BaHI in P4/nmm, H_I + I_H antisite pair, charge: 0 by r²SCAN+rVV10 (remark: ends as another defect, in which an exchanged atom lies far from the site that it was given) => formation energy of a pair of neighbouring anti-site defects 3.09 eV
ordered In0.5Al0.5P in I-42d, P_In by r²SCAN with HSE06 band edges => no. of unpaired electrons for defect charge +2 0.00, no. of unpaired electrons for defect charge +1 1, no. of unpaired electrons for defect charge 0 0.00, no. of unpaired electrons for defect charge -1 1